Simulation summary

the sublimation Ti2(C6H15NSi)2(NMe2)4(s) → Ti2(C6H15NSi)2(NMe2)4(g) (C6H15NSi has SMILES CC[Si]([N-2])(CC)CC) (molecular crystal, space group P21/c, 2 formula units per primitive cell) was studied in rev-vdW-DF2 (remark: this method missed its lab check on differences between like compounds), where its change in zero-point vibrational energy (ZPVE) upon sublimation equals -0.5 kJ mol⁻¹.